DFT results

| Crystal | Symmetry | Case | Method | Remark | Result |
|---|---|---|---|---|---|
| the reaction CH2CO* → CH2* + CO* on Mo(110) | - | - | harmonic transition-state theory on optB88-vdW//rev-vdW-DF2 | the same calculation in rev-vdW-DF2 missed its lab check on barriers | lg(k_fwd/s⁻¹) at 200 °C 5.5; lg(k_fwd/s⁻¹) at 300 °C 6.8; lg(k_fwd/s⁻¹) at 400 °C 7.8; lg(k_rev/s⁻¹) at 300 °C, site-normalised, unit coverages 4.4; log10 of the reactive sticking coefficient at 300 °C 0.0 |
| sinoite (Si₂N₂O) | - | fluorine at the oxygen position, q = -1 | DFT (r2SCAN) | - | Bader charge on a single N atom at 3.1 Å from the defect centre -2.27 e; Bader charge on a single Si atom at 3.2 Å from the defect centre 3.12 e; Bader charge on a single N atom at 3.3 Å from the defect centre -2.30 e; Bader charge on a single O atom at 3.4 Å from the defect centre -1.63 e; N Bader charge averaged over 2 atoms located 3.4 Å from the center of the defect -2.31 e; Bader charge on a single Si atom at 3.5 Å from the defect centre 3.12 e |
| gas-phase dissociative ionization e⁻ + LaEtCl2 → LaCl2 + C2H5⁺ + 2 e⁻ | - | - | r²SCAN-D4//ωB97X-D3(BJ) | not checked against measurements | Eth (thermochemical, 0 K) 10.79 eV |
| a-In–Ga–Zn–O with cation ratio In:Ga:Zn = 1:3:6 | - | O atom (of a hydroxyl; neighbours Zn at 1.92 Å (which has 4 O), Zn at 2.05 Å (3 O); H at 0.982 Å; 0.98 Å from the defect) at interstitial H (charge -1; as a hydroxyl; nearest metals Zn at 2.5 Å, Zn at 2.5 Å, Zn at 2.6 Å, Zn at 2.8 Å and Zn at 3.0 Å) | DFT (r2SCAN) | such values missed their lab check; a learned potential made the glass; it may ionize in a larger cell; metals trap two of the electrons, and in HSE06 such forms are almost never as stable as charge +1 | C_Q(¹⁷O) -5.18 MHz; electric field gradient asymmetry parameter 0.69 |
| hydroxylated anatase TiO2(001), with 4.7 terminal OH per nm² | - | O atom (in C9H21O6Ti; bonded to 2 O) of the adsorbed product of the step O-Ti(OiPr)3* + O3 → O-Ti(OiPr)2(OCMe2-OOOH)* (earlier: Ti(OiPr)4 binds at O-H and loses OiPr as iPrOH), coverage 0.78 per nm² | r²SCAN ΔSCF on r²SCAN+rVV10 geometries | its lab check passed, but had no case like this; the real surface's full reconstruction is left out; the product may have lower forms; less sure, as electrons probably drifted into a level that the hole pulls down | O 1s binding energy (referenced to the vacuum level of the adsorbate-free surface, calibrated to one measured line) 539.79 eV; O 1s chemical shift referenced to the substrate's own O 1s line 4.14 eV; final-state relaxation term in BE(O 1s) − BE(substrate O 1s) 1.38 eV |
| H₃PO₄-aided reaction of SiF₃-NH₂ (SiN cluster model) with liquid water to break the Si-N bond | - | microsolvated by 3 extra waters, 1 mol/L etchant, associative route | LC-ωPBE-D3(BJ)/SMD//B3LYP-D4 | this method missed its lab check; ωB97M-V's Si-N barriers are far below those from measured etch rates | largest free energy barrier at 25 °C measured from the reactants or any preceding on- or off-pathway minimum 75.2 kJ/mol; per-bond log10 TST rate (rate in s⁻¹) for 1 M etchant at T = 25 °C -0.4 |
| the gas-phase dissociative electron attachment e⁻ + TaCl4(OEt) → TaCl4⁻ + OEt | - | - | r²SCAN-D4//ωB97X-D3(BJ) | not checked against measurements; a ground state's spin is unsure; a structure keeps a stray imaginary mode | Eth (thermochemical, 0 K) 2.33 eV |
| V_O with added N near the a-Al₂O₃/a-In₃GaZn₂O₈ interface | - | distance from interface 1 into the amorphous In₃GaZn₂O₈: 2.6 Å | HISS | one site in one model; includes a wider rearrangement of the stack; not checked against measurements | energy required to remove the N atom to a free atom, with the Fermi level at the CBM of amorphous In₃GaZn₂O₈ 4.66 eV |
| W(110) (clean surface) | - | C atom (in C2H5; bonded to 3 H and C, and to W of the surface) of reacted GaEt3 (split into C4H10Ga (on W) and C2H5 (on W)), adsorbate coverage of 0.88 per nm² | RPBE ΔSCF on r²SCAN+rVV10 geometries | its lab check passed, but had no case like this; other products may be lower | EB(C 1s) (EF = 0, calibrated to one experimental line) 285.29 eV |
| surface-bound CH₃CH(CH₂)CH₃ on aluminum-terminated RuAl(100) | - | - | optB88-vdW//rev-vdW-DF2 | the same calculation in rev-vdW-DF2 missed its lab check | ΔEf [CH₄(g)/H₂(g) reference] 1.73 eV |
| the gas-phase reaction CF4 → CF3 + F | - | - | PBE0-D3(BJ) | - | bond dissociation energy at 298 K (as an enthalpy) 525.4 kJ/mol; reaction entropy change at 298 K, 1 bar 162 J/(mol K) |
| proton bound to O at the 180° domain wall on (11-20) in R3c LiNbO3 | - | Y wall, defect charge +1, fractional position (0.625, 0.875, 0.25) in the non-polar parent's rhombohedral cell, areal density one defect per 82 Å² | r²SCAN on r²SCAN+rVV10 geometries | not checked against measurements; uncorrected for its images' field, which can attract the wall | migration barrier for the domain-wall step through the defect, easier direction 0.220 eV; activation energy of the single wall step that crosses the defect, taken in the harder direction 0.252 eV; maximum cumulative energy rise as the domain wall passes the defect, easier direction 0.440 eV; overall energy barrier for the domain wall to pass the defect, harder direction 0.468 eV |
| 3C-SiC | - | interstitial hydrogen, q = -1, n_def = 1 × 10²⁰ cm⁻³, no scattering by free carriers | PBEsol (partly with r²SCAN force constants) + T-matrix and Boltzmann transport | the same calculation in r2SCAN missed its lab check on dopants that give free carriers; the defect's scattering is probably a little low; may not be converged in the phonon mesh | drop in κ_lat at T = 300 K 33 %; additional thermal resistivity at 300 K 1.0 m K/kW |
| amorphous InGaZnO4 of low density (5.53 g/cm³) | - | O atom (bonded to 1 Ga and 2 Zn at 1.82 to 1.94 Å), defect-free, quenched sample 6 | r²SCAN with semicore states | such values missed their lab check; a learned potential made the glass | C_Q(¹⁷O) 4.64 MHz |
| amorphous HfO2 with 6.7 OH per nm² | - | tetrakis(dimethylamido)hafnium adsorbed, 1.19 nm² cell, gas at 10 Pa | transition-state theory on optB88-vdW//r²SCAN+rVV10 | not checked against measurements; includes a rearrangement of the surface; one patch of a glass that a learned potential made | log10 of the equilibrium site occupancy (fraction of sites) by the intact molecule at 250 °C, neglecting reactions -0.8 |
| tetragonal (P4mm) PbTiO₃(001) sandwiched between SrO-terminated SrRuO₃(001) electrodes under short-circuit conditions | - | 17 cation planes thick, ending in TiO2, cubic perovskite SrRuO3 strained to fit the film, abrupt single-domain model, with Hf in place of all the outermost cations at its top interface, polarized toward the top interface | LDA on r²SCAN+rVV10 geometries | not checked against measurements; sensitive to spin; a band edge is near the Fermi level in r2SCAN+rVV10, so carriers may spill into the film; sensitive to spin in the reference capacitor; carriers spilled into the film in r2SCAN+rVV10, so barriers and fields reflect a pinned band edge, not the interface in the reference capacitor | change in electron barrier height at the top interface relative to the stoichiometric interface 0.04 eV |
| the gas-phase dissociative electron attachment e⁻ + CClBr → CBr⁻ + Cl | - | - | PBE0-D3(BJ)//ωB97X-D3(BJ) | not checked against measurements | Eth (thermochemical, 0 K) 1.88 eV |
| Ru(0001) (clean surface) | - | surface Ru atom (bonded to 2 H and 9 Ru; level with the adsorbate-free surface's top heavy atom) beside reacted SiH3(NEt2) (split into C4H10NSi (on Ru) and 3 × H (on Ru)), adsorbate coverage of 0.99 per nm² | r²SCAN on r²SCAN+rVV10 geometries | other products may be lower | ground-state Bader charge of Ru 0.08 e; Bader atomic charge q(Ru) in the core-hole final state, hole charge counted -0.21 e |
| bismuth-doped tetragonal ZrO₂ (space group P42/nmc) with Bi on 6.25% of its cation sites and compensating vacancies on 1.56% of its O sites | - | no applied stress, one SQS realization with cell contents Zr₃₀Bi₂O₆₃ | r²SCAN+rVV10 | - | mean BEC of Bi 4.58 e; mean BEC of Zr 5.46 e; mean BEC of O -2.74 e |
| electron-impact dissociative attachment of ZrH₂Cl₂ gas forming ZrHCl₂ and H⁻ | - | - | ωB97M-V//ωB97X-D3(BJ) | not checked against measurements | Eth (thermochemical, 0 K) 2.22 eV |
| antipolar o-ZrO₂ (Pbca) with Ti substituted at 6.25% of the cation sites | - | lattice-matched to the polar phase's (111) plane under +2% biaxial strain, own minimum-energy orientation, cation disorder from a single Zr₃₀Ti₂O₆₄ SQS | DFT (PBEsol) | not checked against measurements | energy difference from the polar Pca2_1 film, E − E_film(Pca2_1) 10.9 meV per formula unit |
| gaseous GaCl2(dmp)⁻ | - | doublet, rearranged, anion of: dichloro(3-dimethylaminopropyl)gallium | ωB97X-D3(BJ) | - | shortest Ga–Cl distance 2.293 Å; shortest Ga–C distance 2.025 Å; distance between Ga and N 4.155 Å |
| a-In–Ga–Zn–O with cation ratio In:Ga:Zn = 1:1:4 | - | Zn atom (neighbours O at 1.94, 1.94 and 1.95 Å; H at 1.72 Å; nearest metal Zn at 3.00 Å; 1.72 Å from the defect) at interstitial H (charge 0; as H on metal; nearest metals Zn at 1.7 Å, Zn at 1.8 Å, Ga at 3.1 Å, Ga at 3.2 Å and Zn at 3.7 Å) | HSE06 on r²SCAN geometries | a learned potential made the glass; the structure isn't a minimum in HSE06; this form is never the stable one in HSE06 | s contribution to the local spin moment in the PAW sphere 0.004 electrons; p-orbital spin population in the atom's PAW sphere 0.031 electrons; l = 2 spin population in the atom's PAW augmentation sphere 0.040 electrons |
| amorphous In-Ga oxide (In:Ga = 3:1) | - | metal atom (of those within 4 Å) whose 1s level changes most at an O vacancy (charge +2) | r²SCAN ΔSCF | not checked against measurements; a learned potential made the glass; without the cell's charged background, about 0.2 eV higher per unit of positive charge; some sites include a lasting rearrangement of the glass | Ga 2p BE shift vs. the defect-free film's Ga mean (average of 4 Ga sites) 0.06 eV; lower end of the range of Ga 2p binding-energy shifts ΔEb at 4 Ga sites (zero at the Ga mean of the film without defects) -0.62 eV; Ga 2p BE shift vs. the defect-free film's Ga mean (highest of 4 sites occupied by Ga) 0.43 eV; In 3d BE shift vs. the defect-free film's In mean (average of 12 In sites) 0.27 eV; lower end of the range of In 3d binding-energy shifts ΔEb at 12 In sites (zero at the In mean of the film without defects) -0.18 eV; In 3d BE shift vs. the defect-free film's In mean (highest of 12 sites occupied by In) 0.74 eV |
| hydrogenated amorphous carbon (a-C:H) with 36% H (modelled as C96H54) | - | one NH3 molecule, at one cell's bottleneck, in a ring of 17 C atoms, centred 1.54 Å from the nearest atom of the undisturbed glass, closest contact H to H 1.67 Å | transition-state theory on r²SCAN+rVV10 | not checked against measurements; the glass is a bond-switching model; may hold only below about 10^4 Pa; for the intact gas, which may also react with the glass; uncertain by an order of magnitude or more; a real film may be far more permeable | common logarithm of that cell's permeation coefficient in mol/(m s Pa) for a dilute gas at 25 °C -47.8 |
| acac adsorbed on Al/Ir-terminated IrAl(110) | - | acac: acetylacetonate | rev-vdW-DF2 | this method missed its lab check | E_form (ref. CH₄(g), H₂O(g), H₂(g)) 3.87 eV |
| amorphous SiO₂ surface bearing 4.1 OH groups per nm² | - | reaction O-H* + MoO2Cl2 → O-MoO2Cl* + HCl at a full inhibitor layer of acetic acid (bound by AcOH + OH* → C2H3O2* + H2O; 3.4 per nm²), less one molecule per cell,, supercell area 1.45 nm², p_gas = 10 Pa | transition-state theory on ωB97M-V//r²SCAN+rVV10 | not checked against measurements; one patch of a glass that a learned potential made; the separated products may be too high; the slab has a lower form; with estimated vibrations | activation energy from the local Arrhenius slope for gaseous product desorption at 400 °C 0.34 eV; base-10 logarithm of the product desorption rate constant in s⁻¹ at 400 °C 12.9 |
| A15 Mo3Ge | Pm-3n | (110) top surface, current along [001], single crystal with fully diffuse surfaces | r²SCAN + a Boltzmann size-effect model | not checked against measurements; its bulk resistivity comes from a calculation that missed its lab check | line resistivity at 295 K (5 nm CD, aspect ratio 1) 34.6 μΩ-cm; line resistivity at 295 K (10 nm CD, aspect ratio 1) 24.5 μΩ-cm; line resistivity at 295 K (20 nm CD, aspect ratio 1) 19.5 μΩ-cm |
| (100) slab in vacuum with 6 cation layers cleaved from bulk θ-Al₂O₃ (space group C2/m) | - | indexed on a 11.8 × 2.9 × 5.6 Å cell, 2×1 cell, with 1 × (O replaced by 2 F) on each face per 33 Å² cell | r²SCAN+rVV10 | not checked against measurements | (d_1,2 − d_bulk)/d_bulk for cation planes numbered from the surface (mean over both sides of the slab) 0.5 %; (d_2,3 − d_bulk)/d_bulk for cation planes numbered from the surface (mean over both sides of the slab) -0.1 %; (d_3,4 − d_bulk)/d_bulk for cation planes numbered from the surface (mean over both sides of the slab) 0.0 % |
| reaction N₂* → 2 N* on Al-terminated Al₃Ti(110) | - | - | RPBE//rev-vdW-DF2 | not checked against measurements | surface reaction energy ΔE, each adsorbate in its own cell -1.82 eV |
| free-standing 2H-WS₂ monolayer containing Cl_S next to V_S in the opposite S sublayer | - | - | r²SCAN+rVV10 + spin-orbit coupling | such values missed their lab check | (+/0) charge transition level above the VBM 0.53 eV; (+/0) charge transition level below the CBM 1.18 eV; vacuum-referenced (+1/0) charge transition level -5.19 eV; (0/−) charge transition level above the VBM 1.64 eV; (0/−) charge transition level below the CBM 0.07 eV; vacuum-referenced (0/-1) charge transition level -4.08 eV |
| ZnO | P6₃mc, No. 186 | Ca_Zn at the (0001) I2 stacking fault, q = 0 | HSE06 on r²SCAN geometries | not checked against measurements | E_seg at the site nearest the fault plane, negative for binding 0.013 eV; segregation energy at the lowest-energy site near the fault (negative = bound) -0.015 eV |